- CoNiIr₂ [C2/m]: DFT (r2SCAN) ħω_p 6.80 eV, Fermi-surface rms average of vF 4.84 ×10⁵ m/s, electrical resistivity times electron MFP 5.90 ×10⁻¹⁶ Ω m², lowest free-carrier plasma energy 5.61 eV, largest principal plasma frequency 7.57 eV, product of bulk resistivity and mean free path (ρ0λ) along the optimal axis 5.01 ×10⁻¹⁶ Ω m²
- FeCo₅ [P1̄]: DFT (r2SCAN) ħω_p 7.56 eV, Fermi-surface rms average of vF 5.47 ×10⁵ m/s, electrical resistivity times electron MFP 6.09 ×10⁻¹⁶ Ω m², lowest free-carrier plasma energy 6.99 eV, largest principal plasma frequency 8.10 eV, product of bulk resistivity and mean free path (ρ0λ) along the optimal axis 5.02 ×10⁻¹⁶ Ω m²
- BaIrBi₃ [Pmn2₁]: r2SCAN+rVV10 ħω_p 2.80 eV, Fermi-surface rms average of vF 4.01 ×10⁵ m/s, electrical resistivity times electron MFP 28.3 ×10⁻¹⁶ Ω m², lowest free-carrier plasma energy 2.50 eV, largest principal plasma frequency 3.15 eV, product of bulk resistivity and mean free path (ρ0λ) along the optimal axis 22.2 ×10⁻¹⁶ Ω m²
- Nb₆RhPt₅ [Immm]: DFT (r2SCAN) ħω_p 6.19 eV, Fermi-surface rms average of vF 6.73 ×10⁵ m/s, electrical resistivity times electron MFP 9.09 ×10⁻¹⁶ Ω m², lowest free-carrier plasma energy 5.92 eV, largest principal plasma frequency 6.35 eV, product of bulk resistivity and mean free path (ρ0λ) along the optimal axis 8.76 ×10⁻¹⁶ Ω m²
- Ca₃RhAs₂ [Pnma]: DFT (r2SCAN) ħω_p 1.77 eV, Fermi-surface rms average of vF 2.91 ×10⁵ m/s, electrical resistivity times electron MFP 48.4 ×10⁻¹⁶ Ω m², lowest free-carrier plasma energy 0.48 eV, largest principal plasma frequency 2.95 eV, product of bulk resistivity and mean free path (ρ0λ) along the optimal axis 18.4 ×10⁻¹⁶ Ω m²
- FeNi₁₂Ga₃ [P4/mmm]: DFT (r2SCAN) ħω_p 3.78 eV, Fermi-surface rms average of vF 3.55 ×10⁵ m/s, electrical resistivity times electron MFP 14.3 ×10⁻¹⁶ Ω m², lowest free-carrier plasma energy 3.19 eV, largest principal plasma frequency 4.04 eV, product of bulk resistivity and mean free path (ρ0λ) along the optimal axis 12.6 ×10⁻¹⁶ Ω m²
- LaScZnAl [F4̄3m]: DFT (r2SCAN) ħω_p 3.31 eV, Fermi-surface rms average of vF 3.80 ×10⁵ m/s, electrical resistivity times electron MFP 18.5 ×10⁻¹⁶ Ω m²
- CsRb2Ag2Cl7 [I4/mmm]: r2SCAN+rVV10 ħω_p 2.42 eV, Fermi-surface rms average of vF 5.87 ×10⁵ m/s, electrical resistivity times electron MFP 50.0 ×10⁻¹⁶ Ω m², lowest free-carrier plasma energy 0.23 eV, largest principal plasma frequency 2.96 eV, product of bulk resistivity and mean free path (ρ0λ) along the optimal axis 33.4 ×10⁻¹⁶ Ω m²